| formula | symmetry | theory | result |
|---|---|---|---|
| Ho₃LiGe₂O₈F₂ | C2/c | r²SCAN | rms displacement along one axis at 0 K (Li) 0.103 Å; rms displacement along one axis at 0 K (Ho) 0.030 Å; rms displacement along one axis at 0 K (Ge) 0.034 Å; rms displacement along one axis at 0 K (O) 0.055 Å; rms displacement along one axis at 0 K (F) 0.065 Å |
| Ca2InOsO6 | P21/c | r²SCAN | rms displacement along one axis at 0 K (Ca) 0.048 Å; rms displacement along one axis at 0 K (In) 0.032 Å; rms displacement along one axis at 0 K (Os) 0.025 Å; rms displacement along one axis at 0 K (O) 0.057 Å |
| MgSrBaSe₃ | Pnma | r2SCAN+rVV10 | rms displacement along one axis at 0 K (Ba) 0.040 Å; rms displacement along one axis at 0 K (Sr) 0.046 Å; rms displacement along one axis at 0 K (Mg) 0.057 Å; rms displacement along one axis at 0 K (Se) 0.046 Å |
| MnMgSbO₆ | P3̄1c | r2SCAN+U | rms displacement along one axis at 0 K (Mg) 0.054 Å; rms displacement along one axis at 0 K (Mn) 0.038 Å; rms displacement along one axis at 0 K (Sb) 0.033 Å; rms displacement along one axis at 0 K (O) 0.055 Å |
| B2 TiRu | Pm-3m | r²SCAN | rms displacement along one axis at 0 K (Ti) 0.039 Å; rms displacement along one axis at 0 K (Ru) 0.031 Å |
| Th2S3-type dititanium trioxide | - | r2SCAN+U | rms displacement along one axis at 0 K (Ti) 0.037 Å; rms displacement along one axis at 0 K (O) 0.050 Å |
| Ba₂HOBr | P3m1 | r2SCAN+rVV10 | rms displacement along one axis at 0 K (Ba) 0.039 Å; rms displacement along one axis at 0 K (O) 0.067 Å; rms displacement along one axis at 0 K (H) 0.146 Å; rms displacement along one axis at 0 K (Br) 0.051 Å |
| MoZrP | P6̄2m | r²SCAN | rms displacement along one axis at 0 K (Zr) 0.033 Å; rms displacement along one axis at 0 K (Mo) 0.031 Å; rms displacement along one axis at 0 K (P) 0.043 Å |
| CuNi | P6₃/mmc | r²SCAN | rms displacement along one axis at 0 K (Ni) 0.040 Å; rms displacement along one axis at 0 K (Cu) 0.040 Å |
| GaMgAgSe₃ | Cm | r2SCAN+rVV10 | rms displacement along one axis at 0 K (Ag) 0.056 Å; rms displacement along one axis at 0 K (Mg) 0.062 Å; rms displacement along one axis at 0 K (Ga) 0.046 Å; rms displacement along one axis at 0 K (Se) 0.046 Å |
| SnIn₄CuS₈ | R3m | r²SCAN | rms displacement along one axis at 0 K (Cu) 0.056 Å; rms displacement along one axis at 0 K (In) 0.041 Å; rms displacement along one axis at 0 K (Sn) 0.041 Å; rms displacement along one axis at 0 K (S) 0.053 Å |
| orthorhombic strontium dihydride | - | r²SCAN | rms displacement along one axis at 0 K (Sr) 0.043 Å; rms displacement along one axis at 0 K (H) 0.150 Å |
| RuCaO₄ | Pbcn | r²SCAN | rms displacement along one axis at 0 K (Ca) 0.051 Å; rms displacement along one axis at 0 K (Ru) 0.036 Å; rms displacement along one axis at 0 K (O) 0.062 Å |
| 4H-barium ruthenium trioxide | - | r²SCAN | rms displacement along one axis at 0 K (Ba) 0.038 Å; rms displacement along one axis at 0 K (Ru) 0.031 Å; rms displacement along one axis at 0 K (O) 0.059 Å |
| PdO₂ (palladium(IV) oxide) | P6₃mc | r2SCAN+rVV10 | rms displacement along one axis at 0 K (Pd) 0.030 Å; rms displacement along one axis at 0 K (O) 0.050 Å |
| tetragonal perovskite lead(II) titanate | - | r²SCAN | rms displacement along one axis at 0 K (Pb) 0.034 Å; rms displacement along one axis at 0 K (Ti) 0.039 Å; rms displacement along one axis at 0 K (O) 0.060 Å |
| AuRbH₄ | C2/c | r²SCAN | rms displacement along one axis at 0 K (Rb) 0.060 Å; rms displacement along one axis at 0 K (Au) 0.048 Å; rms displacement along one axis at 0 K (H) 0.168 Å |
| TaMg₂N₃ | Cmc2₁ | r²SCAN | rms displacement along one axis at 0 K (Mg) 0.051 Å; rms displacement along one axis at 0 K (Ta) 0.027 Å; rms displacement along one axis at 0 K (N) 0.053 Å |
| MnAsS₄ | C2/m | r2SCAN+rVV10 | rms displacement along one axis at 0 K (Mn) 0.041 Å; rms displacement along one axis at 0 K (As) 0.042 Å; rms displacement along one axis at 0 K (S) 0.050 Å |
| TiBaSi₃O₉ | P6̄c2 | r²SCAN | rms displacement along one axis at 0 K (Ba) 0.042 Å; rms displacement along one axis at 0 K (Ti) 0.038 Å; rms displacement along one axis at 0 K (Si) 0.041 Å; rms displacement along one axis at 0 K (O) 0.058 Å |
| Sn₂TiCa₂O₈ | C2/m | r²SCAN | rms displacement along one axis at 0 K (Ca) 0.047 Å; rms displacement along one axis at 0 K (Ti) 0.042 Å; rms displacement along one axis at 0 K (Sn) 0.032 Å; rms displacement along one axis at 0 K (O) 0.055 Å |
| Zr4Fe2N | Fd-3m | r²SCAN | rms displacement along one axis at 0 K (Zr) 0.036 Å; rms displacement along one axis at 0 K (Fe) 0.047 Å; rms displacement along one axis at 0 K (N) 0.053 Å |
| Pd₄TiZrHfAs₄ | Pm | r²SCAN | rms displacement along one axis at 0 K (Hf) 0.031 Å; rms displacement along one axis at 0 K (Zr) 0.036 Å; rms displacement along one axis at 0 K (Ti) 0.044 Å; rms displacement along one axis at 0 K (Pd) 0.038 Å; rms displacement along one axis at 0 K (As) 0.038 Å |
| Na₂Cd(SO₄)₂·4H₂O | P2₁/c | r²SCAN | rms displacement along one axis at 0 K (Na) 0.071 Å; rms displacement along one axis at 0 K (Cd) 0.044 Å; rms displacement along one axis at 0 K (H) 0.139 Å; rms displacement along one axis at 0 K (S) 0.047 Å; rms displacement along one axis at 0 K (O) 0.070 Å |
| Al₂Se₂S | Imm2 | r2SCAN+rVV10 | rms displacement along one axis at 0 K (Al) 0.053 Å; rms displacement along one axis at 0 K (Se) 0.043 Å; rms displacement along one axis at 0 K (S) 0.057 Å |
| UNa₂Br₆ | P3̄m1 | r2SCAN+U | rms displacement along one axis at 0 K (Na) 0.081 Å; rms displacement along one axis at 0 K (U) 0.036 Å; rms displacement along one axis at 0 K (Br) 0.058 Å |
| LiCaCrF6 | P-31c | r2SCAN+U | rms displacement along one axis at 0 K (Li) 0.087 Å; rms displacement along one axis at 0 K (Ca) 0.048 Å; rms displacement along one axis at 0 K (Cr) 0.040 Å; rms displacement along one axis at 0 K (F) 0.064 Å |
| K₂C₂O₄·H₂O | C2/c | r²SCAN | rms displacement along one axis at 0 K (K) 0.064 Å; rms displacement along one axis at 0 K (H) 0.137 Å; rms displacement along one axis at 0 K (C) 0.061 Å; rms displacement along one axis at 0 K (O) 0.077 Å |
| Cu₃RbSe₂ | P3̄m1 | r2SCAN+rVV10 | rms displacement along one axis at 0 K (Rb) 0.057 Å; rms displacement along one axis at 0 K (Cu) 0.056 Å; rms displacement along one axis at 0 K (Se) 0.049 Å |
| NbEuNaKO₅ | P4/nmm | r²SCAN | rms displacement along one axis at 0 K (K) 0.069 Å; rms displacement along one axis at 0 K (Na) 0.058 Å; rms displacement along one axis at 0 K (Eu) 0.032 Å; rms displacement along one axis at 0 K (Nb) 0.033 Å; rms displacement along one axis at 0 K (O) 0.061 Å |
| Ca3ZnMnO6 | R-3c | r2SCAN+U | rms displacement along one axis at 0 K (Ca) 0.046 Å; rms displacement along one axis at 0 K (Zn) 0.043 Å; rms displacement along one axis at 0 K (Mn) 0.035 Å; rms displacement along one axis at 0 K (O) 0.057 Å |
| β-MgCl2 | P-3m1 | r2SCAN+rVV10 | rms displacement along one axis at 0 K (Mg) 0.061 Å; rms displacement along one axis at 0 K (Cl) 0.056 Å |